crystal	symmetry	case	method	remark	computed largest E$_{g}$ near the Fermi energy [eV]	total magnetization of the cell [Bohr magnetons]	maximum local spin moment [Bohr magnetons]	experiment
β-Si$_{3}$N$_{4}$	P6$_{3}$/m	neutral missing nitrogen atom (V$_{N}$) (site 2 of 2), calculated in a cell of 28 atoms	HSEsol	doubtful	1.994	0.000	0.000	undoped Si3N4 (amorphous): band gap 5.0 eV (approximate value)